Relaxed structures from a DFT study of these cases:
- Fe on Ga's site with added H near the interface of Al2O3 on GaN(0001)
- Fe on Ga's site near the interface of Al2O3 on GaN(0001)

They can include metastable forms and reference structures, such as a clean host or a free molecule. Learned potentials proposed many of the starting structures, and made any amorphous part.

A periodic cell (Al52FeGa74H5N75O79, charge -1, net moment 1 μB), relaxed in r2SCAN:
286
Lattice="11.4785 0 0 -0.4415 11.47 0 -0.3313 -0.3754 23.6772" pbc="T T T"
N 7.866 5.504 0.026
N 0.797 10.095 0.021
N 8.745 2.465 0.098
N 2.53 4.015 0.068
N 10.957 4.793 0.11
N 6.968 8.559 0.135
N 6.547 0.181 0.211
N 0.339 1.696 0.172
N 4.755 6.27 0.155
N 1.688 7.068 0.234
N 3.912 9.372 0.176
N 10.05 7.839 0.277
N 9.158 10.895 0.27
Ga 5.168 1.492 0.661
Ga 2.161 2.204 0.689
Ga 7.361 3.746 0.67
Ga 4.316 4.476 0.745
Ga 2.55 10.634 0.732
Ga 8.306 0.74 0.842
Ga 10.479 3.017 0.762
Ga 1.226 5.25 0.793
Ga 9.582 6.01 0.796
Ga 6.561 6.756 0.765
Ga 3.486 7.577 0.803
Ga 0.347 8.364 0.822
Ga 5.678 9.837 0.812
Ga 10.97 11.346 0.786
Ga 8.689 9.089 0.875
N 5.201 1.455 2.642
N 2.117 2.216 2.649
N 10.507 2.984 2.708
N 7.405 3.739 2.664
N 4.313 4.498 2.701
N 1.232 5.271 2.729
N 9.619 6.023 2.739
N 6.537 6.794 2.719
N 3.445 7.567 2.732
N 0.361 8.34 2.75
N 5.663 9.866 2.741
N 2.551 10.634 2.689
N 10.96 11.385 2.72
N 8.296 0.703 2.763
N 8.729 9.099 2.788
Ga 3.443 0.957 3.315
Ga 5.65 3.227 3.327
Ga 3.884 9.36 3.345
Ga 6.518 0.195 3.362
Ga 0.36 1.708 3.35
Ga 8.736 2.492 3.37
Ga 2.553 3.987 3.356
Ga 10.947 4.759 3.389
Ga 7.85 5.509 3.36
Ga 4.769 6.281 3.353
Ga 1.681 7.052 3.383
Ga 10.064 7.812 3.382
Ga 6.965 8.576 3.398
Ga 0.802 10.123 3.39
Ga 9.186 10.892 3.39
N 6.527 0.189 5.307
N 3.443 0.968 5.259
N 0.358 1.708 5.294
N 8.75 2.475 5.321
N 5.656 3.239 5.282
N 2.546 3.994 5.31
N 10.948 4.761 5.337
N 7.859 5.526 5.306
N 4.766 6.296 5.302
N 1.677 7.047 5.316
N 10.066 7.818 5.316
N 6.972 8.59 5.332
N 3.891 9.353 5.283
N 0.805 10.121 5.325
N 9.19 10.884 5.323
Ga 5.2 1.462 5.94
Ga 4.32 4.507 5.923
Ga 6.537 6.801 5.949
Ga 3.435 7.576 5.941
Ga 2.579 10.649 5.889
Ga -0.078 -0.075 6.001
Ga 8.305 0.68 5.969
Ga 2.109 2.207 5.964
Ga 10.522 2.969 5.985
Ga 7.42 3.746 5.952
Ga 1.231 5.275 5.992
Ga 9.622 6.044 5.977
Ga 0.355 8.332 5.982
Ga 8.754 9.098 5.971
Ga 5.646 9.874 5.953
N 2.765 10.722 7.802
N 11.349 -0.049 7.896
N 8.285 0.671 7.916
N 5.205 1.486 7.883
N 2.103 2.203 7.925
N 10.525 2.967 7.941
N 7.424 3.747 7.897
N 4.313 4.516 7.866
N 9.594 6.028 7.923
N 6.534 6.811 7.892
N 3.427 7.582 7.89
N 0.318 8.219 7.873
N 8.742 9.088 7.911
N 5.652 9.882 7.898
N 1.226 5.258 7.959
H 1.815 10.469 8.173
Ga 6.515 0.21 8.546
Ga 8.747 2.449 8.534
Ga 5.651 3.255 8.5
Ga 2.565 3.981 8.537
Ga 4.761 6.305 8.483
Ga 6.982 8.616 8.51
Ga 3.895 9.353 8.536
Ga 3.462 0.991 8.58
Ga 0.349 1.635 8.614
Ga 10.904 4.762 8.572
Ga 7.844 5.532 8.556
Ga 1.66 7.085 8.57
Ga 10.068 7.812 8.604
Ga 9.218 10.871 8.585
Fe 0.284 9.869 8.934
N 5.622 3.257 10.43
N 4.767 6.326 10.409
N 6.982 8.664 10.447
N 6.467 0.252 10.497
N 3.393 0.927 10.533
N 8.728 2.456 10.477
N 2.592 3.97 10.505
N 7.794 5.527 10.521
N 3.847 9.379 10.475
N 0.336 1.628 10.63
N 10.866 4.737 10.556
N 1.682 7.023 10.567
N 10.041 7.721 10.577
N 9.182 10.902 10.556
N 0.786 9.995 10.783
Ga 7.382 3.717 11.048
Ga 1.214 5.213 10.998
Ga 5.627 9.923 11.049
Ga 10.469 2.921 11.126
Ga 4.365 4.561 11.061
Ga 6.5 6.872 11.063
Ga 3.469 7.592 11.08
Ga 8.772 9.11 11.094
Ga 8.254 0.678 11.18
Ga 5.135 1.524 11.166
Ga 2.108 2.206 11.198
Ga 2.519 10.611 11.208
Ga 9.515 6.001 11.279
Ga 0.316 8.216 11.293
Ga -0.537 11.274 11.344
H 8.241 0.673 12.717
O 1.091 5.031 12.839
O 6.577 7.382 12.835
O 4.793 1.944 12.945
O 7.311 3.386 12.881
O 4.758 4.781 12.911
O 3.873 7.509 12.887
O 9.064 8.976 12.939
O 5.341 9.989 12.873
O 1.828 2.456 13.05
O 10.386 3 13.081
O 9.013 6.125 13.149
O 2.563 10.869 13.117
O 0.201 7.854 13.215
O -0.312 10.769 13.178
Al 5.599 3.319 13.736
Al 8.137 7.674 13.659
Al 0.499 3.589 13.782
Al 5.292 8.375 13.797
Al 8.723 2.899 13.88
Al 4.014 6.066 13.913
Al 0.824 6.374 13.946
Al 4.177 10.884 13.926
Al 10.558 9.219 14.083
Al 1.128 11.163 14.319
Al 2.829 2.421 14.534
O 8.648 1.331 14.763
O -0.308 5.236 14.831
O 2.417 6.2 14.766
Al 9.324 5.733 14.916
O 6.957 8.614 14.86
O 5.517 0.468 15.012
O 4.108 3.615 14.999
O 4.25 9.414 14.969
O 5.072 6.849 15.062
O 9.628 7.621 15.118
O 0.421 0.805 15.206
O 6.633 2.977 15.23
O 8.965 4.01 15.19
O 3.021 0.785 15.257
O 0.722 9.652 15.252
O 9.436 10.242 15.257
Al 10.148 0.501 15.367
O 1.342 3.172 15.366
Al 7.009 1.173 15.586
O 7.518 5.934 15.669
Al 7.945 9.636 15.954
Al 6.489 7.312 16.124
Al 7.452 4.215 16.293
Al 4.479 0.852 16.496
Al 2.413 6.494 16.511
Al 0.617 1.982 16.642
Al -0.168 5.056 16.627
O 7.225 11.088 16.559
Al 4.34 3.972 16.726
Al 4.062 9.161 16.657
O 10.313 1.433 16.852
O 0.744 6.475 16.919
O 2.577 8.219 16.856
Al 0.977 9.123 16.899
O 9.725 5.825 16.974
Al 9.613 7.612 17.018
O 7.959 8.271 17.098
O 6.132 1.447 17.206
O 3.807 2.383 17.293
O 5.318 8.056 17.346
O 5.916 4.526 17.376
O 3.231 5.225 17.419
O 10.773 8.894 17.443
O -0.031 3.551 17.515
O 3.967 10.757 17.455
O 8.493 3.819 17.78
Al 9.55 2.46 18.028
Al 7.131 0.374 18.075
O 1.492 1.411 18.137
O 1.558 9.872 18.482
Al 9.057 5.363 18.697
O 8.478 1.19 18.76
Al 3.3 2.333 18.981
O 9.694 7.231 19.014
Al 5.068 7.682 19.061
Al 10.261 9.298 19.122
Al 1.522 -0.01 19.214
Al 5.891 4.644 19.202
O 5.896 10.799 19.249
O 2.129 3.689 19.347
O 8.673 10.126 19.341
O -0.638 11.019 19.313
Al 0.304 3.465 19.384
Al 2.925 5.329 19.369
O 4.646 6.018 19.424
O 3.744 8.818 19.421
Al 4.081 10.659 19.352
O 10.549 2.199 19.508
O 10.703 4.961 19.456
O 1.675 6.65 19.462
O 3.393 0.612 19.597
Al 1.942 8.453 19.648
Al 9.851 0.5 19.671
O 4.807 3.279 19.675
O 7.533 5.216 19.704
Al -0.194 6.67 19.811
O 6.498 8.097 19.928
Al 7.106 9.691 19.855
O 0.117 8.508 20.078
O 1.577 -0.27 21.135
O 6.732 2.091 21.333
O 0.535 3.621 21.307
O 3.043 5.143 21.297
O 3.976 10.629 21.316
O 9.315 0.631 21.404
O 3.399 2.293 21.54
O 5.807 4.779 21.523
O 2.041 8.661 21.466
Al 5.241 2.947 21.556
O 8.962 3.862 21.571
Al 7.604 5.137 21.649
O 10.79 6.324 21.553
O 7.237 9.764 21.624
Al 3.165 0.465 21.672
O 8.024 6.926 21.715
O 4.83 7.649 21.732
O 10.02 9.268 21.722
Al 0.474 9.598 21.758
Al 8.347 2.138 21.89
Al 2.233 3.651 21.862
Al 10.608 4.524 21.907
Al 6.633 8.073 21.88
Al 4.478 5.902 21.974
Al 3.667 9.011 22.003
Al 9.631 7.53 22.132
Al 8.759 10.482 22.134
H -0.016 1.302 22.829
H 6.253 -0.222 22.867
H 1.351 6.717 22.891
N 3.098 0.519 23.639
N 5.264 2.874 23.635

A periodic cell (Al52FeGa74H5N75O79, net moment 2 μB), relaxed in r2SCAN:
286
Lattice="11.4785 0 0 -0.4415 11.47 0 -0.3313 -0.3754 23.6772" pbc="T T T"
N 7.865 5.505 0.032
N 0.796 10.095 0.029
N 8.743 2.466 0.102
N 2.527 4.016 0.071
N 10.956 4.794 0.119
N 6.968 8.559 0.141
N 6.545 0.181 0.215
N 0.337 1.696 0.18
N 4.752 6.271 0.161
N 1.685 7.069 0.242
N 3.909 9.371 0.181
N 10.049 7.839 0.285
N 9.158 10.896 0.277
Ga 5.167 1.493 0.658
Ga 2.16 2.205 0.688
Ga 7.359 3.747 0.667
Ga 4.314 4.476 0.744
Ga 2.549 10.635 0.734
Ga 8.304 0.741 0.842
Ga 10.477 3.017 0.763
Ga 1.226 5.252 0.797
Ga 9.579 6.012 0.799
Ga 6.558 6.757 0.765
Ga 3.483 7.578 0.807
Ga 0.345 8.365 0.827
Ga 5.677 9.837 0.81
Ga 10.97 11.345 0.789
Ga 8.688 9.089 0.878
N 5.198 1.456 2.645
N 2.114 2.218 2.655
N 10.507 2.984 2.714
N 7.403 3.74 2.666
N 4.31 4.499 2.705
N 1.23 5.276 2.738
N 9.618 6.026 2.749
N 6.534 6.794 2.723
N 3.439 7.567 2.742
N 5.662 9.866 2.744
N 2.55 10.634 2.698
N 10.959 11.384 2.731
N 8.294 0.703 2.767
N 0.359 8.342 2.761
N 8.729 9.098 2.798
Ga 3.442 0.959 3.311
Ga 0.359 1.709 3.348
Ga 5.648 3.228 3.322
Ga 3.884 9.36 3.342
Ga 6.514 0.195 3.355
Ga 8.732 2.495 3.364
Ga 2.551 3.989 3.354
Ga 10.946 4.759 3.385
Ga 7.846 5.509 3.356
Ga 4.766 6.281 3.351
Ga 1.676 7.056 3.391
Ga 10.065 7.813 3.388
Ga 6.963 8.575 3.395
Ga 0.803 10.123 3.392
Ga 9.182 10.892 3.387
N 6.523 0.19 5.305
N 3.442 0.971 5.263
N 0.354 1.704 5.304
N 8.747 2.477 5.322
N 5.653 3.241 5.282
N 2.541 3.996 5.314
N 10.947 4.758 5.34
N 7.855 5.527 5.307
N 4.761 6.298 5.305
N 1.666 7.057 5.34
N 10.073 7.819 5.336
N 6.973 8.589 5.335
N 3.892 9.353 5.286
N 0.806 10.122 5.341
N 9.187 10.884 5.331
Ga 5.2 1.466 5.933
Ga 7.416 3.748 5.947
Ga 4.318 4.508 5.919
Ga 6.533 6.8 5.945
Ga 3.435 7.577 5.942
Ga 5.649 9.874 5.945
Ga 2.589 10.652 5.88
Ga -0.084 -0.075 5.975
Ga 8.295 0.687 5.954
Ga 2.109 2.21 5.96
Ga 10.516 2.969 5.978
Ga 1.227 5.275 5.989
Ga 9.617 6.035 5.966
Ga 0.353 8.343 5.999
Ga 8.749 9.095 5.968
N 2.783 10.718 7.802
N 11.338 -0.07 7.904
N 8.276 0.68 7.907
N 5.203 1.488 7.879
N 2.095 2.202 7.926
N 10.524 2.954 7.941
N 7.422 3.747 7.896
N 4.308 4.515 7.865
N 9.595 6.013 7.917
N 6.532 6.81 7.891
N 3.421 7.584 7.895
N 0.315 8.29 7.94
N 8.746 9.083 7.916
N 5.663 9.883 7.894
N 1.216 5.274 7.962
H 1.853 10.462 8.165
Ga 6.506 0.212 8.546
Ga 8.74 2.455 8.537
Ga 5.647 3.256 8.5
Ga 2.563 3.987 8.537
Ga 4.759 6.301 8.484
Ga 6.978 8.607 8.513
Ga 3.92 9.346 8.534
Ga 3.468 1 8.579
Ga 0.348 1.654 8.625
Ga 10.903 4.752 8.579
Ga 7.836 5.528 8.557
Ga 1.666 7.081 8.587
Ga 10.04 7.776 8.597
Ga 9.149 10.88 8.579
Fe 0.226 9.971 8.891
N 5.621 3.253 10.428
N 4.769 6.32 10.409
N 6.979 8.662 10.447
N 6.47 0.25 10.495
N 3.389 0.918 10.527
N 8.73 2.45 10.477
N 2.592 3.966 10.501
N 7.799 5.528 10.521
N 3.847 9.373 10.468
N 9.19 10.89 10.541
N 0.335 1.619 10.629
N 10.867 4.736 10.557
N 1.687 7.021 10.572
N 10.05 7.732 10.56
N 0.784 9.971 10.703
Ga 7.382 3.715 11.049
Ga 1.217 5.206 11.006
Ga 10.467 2.92 11.139
Ga 4.367 4.556 11.066
Ga 6.5 6.867 11.071
Ga 3.478 7.587 11.086
Ga 8.763 9.103 11.1
Ga 5.626 9.923 11.058
Ga 8.256 0.674 11.182
Ga 5.135 1.52 11.168
Ga 2.112 2.204 11.2
Ga 2.527 10.601 11.202
Ga 9.517 6.003 11.282
Ga 0.318 8.192 11.311
Ga -0.543 11.273 11.35
H 8.269 0.63 12.716
O 1.096 5.024 12.84
O 6.578 7.388 12.835
O 4.778 1.941 12.943
O 7.31 3.369 12.874
O 4.766 4.78 12.91
O 3.877 7.513 12.887
O 9.071 8.966 12.932
O 5.328 10.001 12.873
O 1.828 2.446 13.04
O 10.388 2.996 13.08
O 9.023 6.128 13.143
O -0.286 10.735 13.143
O 2.551 10.846 13.092
O 0.21 7.84 13.204
Al 5.599 3.311 13.742
Al 8.136 7.673 13.667
Al 0.503 3.582 13.79
Al 5.291 8.388 13.806
Al 8.72 2.901 13.887
Al 4.027 6.069 13.913
Al 4.161 10.902 13.936
Al 0.835 6.364 13.956
Al 10.558 9.202 14.097
Al 1.131 11.145 14.319
Al 2.844 2.402 14.517
O 8.652 1.329 14.754
O -0.297 5.224 14.833
O 2.43 6.193 14.762
Al 9.334 5.735 14.919
O 6.959 8.624 14.856
O 5.531 0.475 15.009
O 4.117 3.599 14.992
O 4.246 9.426 14.97
O 5.077 6.86 15.061
O 9.638 7.627 15.11
O 3.043 0.75 15.221
O 0.422 0.788 15.198
O 6.646 2.978 15.223
O 8.968 4.016 15.186
O 0.711 9.629 15.24
O 9.436 10.246 15.241
Al 10.147 0.504 15.374
O 1.361 3.148 15.354
Al 7.02 1.176 15.59
O 7.523 5.944 15.656
Al 7.948 9.643 15.952
Al 6.494 7.32 16.127
Al 7.453 4.223 16.288
Al 4.495 0.849 16.498
Al 2.424 6.5 16.506
Al 0.625 1.985 16.64
Al -0.159 5.076 16.636
O 7.24 11.097 16.563
Al 4.337 3.967 16.722
Al 4.069 9.168 16.661
O 10.319 1.456 16.843
O 2.59 8.223 16.849
O 0.743 6.517 16.883
Al 0.974 9.097 16.894
O 9.727 5.83 16.964
Al 9.613 7.616 17.026
O 7.961 8.273 17.09
O 6.141 1.451 17.206
O 3.806 2.374 17.281
O 5.324 8.062 17.348
O 5.915 4.529 17.365
O 3.223 5.219 17.413
O 10.764 8.905 17.439
O 0.001 3.567 17.509
O 3.975 10.762 17.46
O 8.496 3.826 17.774
Al 9.545 2.463 18.03
Al 7.135 0.377 18.081
O 1.503 1.405 18.127
O 1.554 9.862 18.474
Al 9.056 5.367 18.697
O 8.484 1.193 18.762
Al 3.295 2.328 18.971
O 9.692 7.23 19.006
Al 5.069 7.685 19.063
Al 10.265 9.31 19.12
Al 1.528 -0.015 19.207
Al 5.888 4.644 19.195
O 8.676 10.13 19.349
O 5.9 10.802 19.254
O -0.635 11.027 19.31
Al 0.307 3.475 19.383
O 2.132 3.686 19.352
O 10.704 4.967 19.447
Al 2.924 5.328 19.371
O 4.644 6.018 19.417
O 3.743 8.819 19.424
Al 4.086 10.66 19.359
O 10.554 2.206 19.501
O 1.669 6.649 19.452
O 3.392 0.61 19.599
Al 1.94 8.453 19.649
Al 9.857 0.507 19.677
O 4.805 3.278 19.667
O 7.53 5.216 19.702
Al -0.199 6.673 19.816
O 6.498 8.1 19.933
Al 7.109 9.694 19.862
O 0.112 8.509 20.078
O 1.578 -0.274 21.135
O 6.731 2.092 21.336
O 0.532 3.628 21.308
O 3.041 5.147 21.298
O 3.976 10.629 21.322
O 9.32 0.635 21.409
O 3.401 2.294 21.546
Al 5.239 2.947 21.55
O 5.804 4.779 21.526
O 2.038 8.655 21.469
O 8.961 3.864 21.574
Al 7.601 5.138 21.646
O 10.785 6.324 21.556
O 7.239 9.765 21.631
Al 3.163 0.465 21.672
O 8.023 6.926 21.719
O 4.829 7.649 21.737
O 10.023 9.269 21.733
Al 0.474 9.598 21.761
Al 8.346 2.14 21.892
Al 2.232 3.652 21.859
Al 10.606 4.525 21.915
Al 6.632 8.074 21.882
Al 4.477 5.903 21.977
Al 3.664 9.009 22.005
Al 9.629 7.532 22.137
Al 8.762 10.484 22.138
H -0.019 1.299 22.836
H 6.252 -0.222 22.871
H 1.348 6.719 22.899
N 3.095 0.52 23.643
N 5.263 2.875 23.639

A periodic cell (Al52FeGa74H5N75O79, charge -1, net moment 1 μB), relaxed in r2SCAN:
286
Lattice="11.4785 0 0 -0.4415 11.47 0 -0.3313 -0.3754 23.6772" pbc="T T T"
N 7.863 5.502 0.034
N 0.793 10.092 0.024
N 8.74 2.462 0.101
N 2.526 4.012 0.077
N 10.954 4.792 0.117
N 6.963 8.557 0.142
N 6.538 0.178 0.219
N 0.336 1.694 0.178
N 4.749 6.269 0.164
N 1.685 7.066 0.241
N 3.907 9.369 0.183
N 10.046 7.837 0.281
N 9.152 10.892 0.275
Ga 5.16 1.489 0.67
Ga 2.158 2.2 0.698
Ga 7.356 3.743 0.675
Ga 2.545 10.632 0.738
Ga 8.298 0.738 0.844
Ga 10.474 3.016 0.765
Ga 4.312 4.473 0.752
Ga 1.224 5.25 0.803
Ga 9.578 6.01 0.804
Ga 6.556 6.754 0.773
Ga 3.481 7.576 0.816
Ga 0.343 8.361 0.827
Ga 5.671 9.833 0.822
Ga 10.965 11.343 0.789
Ga 8.685 9.085 0.881
N 5.187 1.45 2.652
N 2.113 2.212 2.659
N 10.5 2.983 2.71
N 7.396 3.736 2.669
N 4.308 4.496 2.709
N 1.227 5.273 2.739
N 9.614 6.023 2.749
N 6.531 6.792 2.727
N 3.436 7.566 2.747
N 2.543 10.629 2.694
N 10.952 11.383 2.724
N 8.284 0.701 2.765
N 0.355 8.336 2.754
N 8.723 9.092 2.796
N 5.652 9.861 2.752
Ga 3.432 0.945 3.336
Ga 0.353 1.707 3.35
Ga 5.641 3.221 3.336
Ga 6.506 0.192 3.368
Ga 8.728 2.491 3.371
Ga 2.547 3.985 3.362
Ga 10.943 4.757 3.392
Ga 7.843 5.506 3.365
Ga 4.762 6.279 3.361
Ga 1.67 7.055 3.402
Ga 10.064 7.812 3.397
Ga 6.958 8.574 3.407
Ga 3.872 9.361 3.365
Ga 0.795 10.118 3.393
Ga 9.174 10.889 3.385
N 6.513 0.186 5.311
N 3.425 0.946 5.283
N 0.348 1.707 5.293
N 8.742 2.474 5.322
N 5.645 3.228 5.291
N 2.539 3.994 5.313
N 10.944 4.756 5.339
N 7.853 5.522 5.312
N 4.76 6.293 5.309
N 1.66 7.057 5.342
N 10.07 7.818 5.339
N 6.966 8.589 5.343
N 3.873 9.354 5.303
N 0.784 10.117 5.318
N 9.168 10.881 5.317
Ga 4.315 4.502 5.93
Ga 11.38 -0.079 5.962
Ga 8.287 0.683 5.962
Ga 5.179 1.45 5.957
Ga 2.103 2.205 5.968
Ga 10.515 2.966 5.988
Ga 7.409 3.741 5.956
Ga 1.226 5.275 5.996
Ga 9.618 6.037 5.974
Ga 6.531 6.798 5.954
Ga 3.43 7.573 5.956
Ga 0.35 8.353 6.033
Ga 8.748 9.096 5.974
Ga 5.631 9.871 5.962
Ga 2.544 10.63 5.959
N 11.328 -0.063 7.862
N 8.279 0.674 7.911
N 5.172 1.458 7.898
N 2.1 2.214 7.918
N 10.523 2.964 7.942
N 7.417 3.744 7.902
N 4.316 4.511 7.871
N 9.613 6.036 7.92
N 6.54 6.81 7.895
N 3.43 7.567 7.901
N 8.759 9.084 7.919
N 5.64 9.877 7.906
N 2.593 10.62 7.866
N 1.221 5.276 7.963
N 0.36 8.373 7.962
Ga 8.746 2.452 8.535
Ga 5.636 3.231 8.504
Ga 2.567 3.981 8.536
Ga 4.765 6.299 8.489
Ga 6.983 8.614 8.513
Ga 3.858 9.361 8.533
Ga 6.502 0.206 8.551
Ga 3.395 0.903 8.583
Ga 0.361 1.625 8.617
Ga 10.909 4.755 8.575
Ga 7.852 5.533 8.554
Ga 1.657 7.101 8.578
Ga 10.104 7.817 8.583
Ga 9.194 10.876 8.557
Fe 0.822 10.267 8.701
H 1.578 0.114 9.291
N 5.636 3.255 10.434
N 4.783 6.319 10.413
N 6.996 8.662 10.448
N 6.497 0.247 10.504
N 8.739 2.453 10.477
N 2.603 3.964 10.504
N 7.815 5.53 10.519
N 10.07 7.743 10.545
N 3.858 9.374 10.482
N 9.231 10.883 10.515
N 3.425 0.923 10.559
N 0.336 1.641 10.642
N 10.876 4.742 10.556
N 1.702 7.011 10.569
N 0.813 9.96 10.698
Ga 7.395 3.717 11.046
Ga 1.228 5.205 10.998
Ga 5.636 9.919 11.048
Ga 10.475 2.927 11.135
Ga 4.375 4.554 11.062
Ga 6.513 6.868 11.063
Ga 3.486 7.587 11.082
Ga 8.787 9.108 11.082
Ga 8.295 0.662 11.164
Ga 5.158 1.52 11.172
Ga 2.124 2.199 11.199
Ga 2.531 10.606 11.223
Ga 9.536 6.018 11.263
Ga 0.343 8.212 11.269
Ga -0.489 11.255 11.304
H 8.329 0.624 12.701
O 1.102 5.025 12.838
O 6.587 7.377 12.835
O 7.323 3.382 12.88
O 4.767 4.777 12.913
O 3.882 7.503 12.891
O 9.076 8.972 12.924
O 5.354 9.985 12.874
O 4.815 1.938 12.954
O 1.841 2.454 13.053
O 10.393 3.005 13.086
O 9.031 6.132 13.135
O -0.272 10.739 13.137
O 2.574 10.857 13.127
O 0.213 7.849 13.197
Al 5.609 3.319 13.739
Al 8.146 7.676 13.653
Al 0.509 3.584 13.781
Al 5.3 8.369 13.797
Al 8.732 2.902 13.881
Al 4.021 6.061 13.917
Al 0.833 6.372 13.939
Al 4.192 10.877 13.928
Al 10.573 9.214 14.065
Al 1.136 11.158 14.313
Al 2.837 2.42 14.538
O 8.646 1.333 14.757
O -0.301 5.24 14.83
O 2.422 6.198 14.767
Al 9.333 5.735 14.907
O 6.966 8.613 14.855
O 5.521 0.463 15.019
O 4.113 3.617 15.002
O 4.261 9.409 14.971
O 5.081 6.845 15.064
O 9.635 7.621 15.111
O 0.414 0.803 15.182
O 6.638 2.98 15.234
O 8.973 4.013 15.19
O 0.723 9.65 15.249
O 9.441 10.242 15.234
O 3.02 0.785 15.264
Al 10.144 0.501 15.361
O 1.345 3.169 15.368
Al 7.011 1.176 15.588
O 7.526 5.936 15.664
Al 7.955 9.637 15.945
Al 6.497 7.313 16.123
Al 7.46 4.218 16.293
Al 4.481 0.848 16.5
Al 2.415 6.49 16.513
Al 0.62 1.974 16.634
Al -0.167 5.052 16.626
O 7.239 11.089 16.557
Al 4.347 3.972 16.729
Al 4.067 9.157 16.658
O 10.318 1.426 16.848
O 0.748 6.468 16.928
O 2.579 8.217 16.854
Al 0.98 9.123 16.897
O 9.728 5.825 16.974
Al 9.618 7.611 17.014
O 7.967 8.273 17.092
O 6.137 1.442 17.208
O 3.815 2.383 17.295
O 5.324 8.054 17.348
O 5.923 4.528 17.378
O 3.236 5.224 17.422
O 10.775 8.894 17.441
O -0.037 3.544 17.514
O 3.968 10.753 17.458
O 8.499 3.818 17.78
Al 9.562 2.46 18.025
Al 7.139 0.37 18.075
O 1.496 1.401 18.126
O 1.559 9.868 18.482
Al 9.059 5.362 18.698
O 8.485 1.191 18.758
Al 3.303 2.332 18.981
O 9.696 7.231 19.015
Al 5.069 7.68 19.062
Al 10.261 9.295 19.121
Al 1.523 -0.013 19.212
Al 5.892 4.644 19.204
O 5.899 10.798 19.249
O 2.128 3.685 19.345
O 8.673 10.123 19.346
O -0.638 11.016 19.312
Al 0.305 3.467 19.387
Al 2.926 5.326 19.373
O 4.647 6.016 19.427
O 3.745 8.816 19.422
Al 4.083 10.657 19.354
O 10.556 2.195 19.51
O 10.704 4.961 19.456
O 1.677 6.648 19.468
O 3.393 0.611 19.599
Al 9.853 0.499 19.674
O 4.807 3.28 19.679
O 7.535 5.214 19.708
Al 1.943 8.452 19.651
Al -0.193 6.668 19.814
O 6.496 8.095 19.933
Al 7.106 9.689 19.86
O 0.116 8.507 20.08
O 1.576 -0.272 21.136
O 6.73 2.091 21.337
O 0.535 3.623 21.311
O 3.043 5.138 21.302
O 3.975 10.627 21.32
O 9.314 0.629 21.407
O 3.398 2.292 21.545
O 5.806 4.779 21.53
O 2.04 8.66 21.469
Al 5.239 2.946 21.561
O 8.962 3.861 21.577
O 10.787 6.323 21.556
O 7.234 9.762 21.629
Al 3.163 0.463 21.676
Al 7.603 5.136 21.654
O 8.021 6.925 21.721
O 4.827 7.647 21.738
O 10.018 9.266 21.727
Al 0.473 9.597 21.761
Al 8.345 2.137 21.894
Al 2.232 3.649 21.871
Al 10.607 4.524 21.914
Al 6.629 8.071 21.886
Al 4.476 5.901 21.982
Al 3.665 9.009 22.01
Al 9.629 7.529 22.136
Al 8.757 10.48 22.138
H -0.017 1.301 22.834
H 6.241 -0.227 22.875
H 1.351 6.714 22.898
N 3.092 0.517 23.643
N 5.259 2.871 23.642
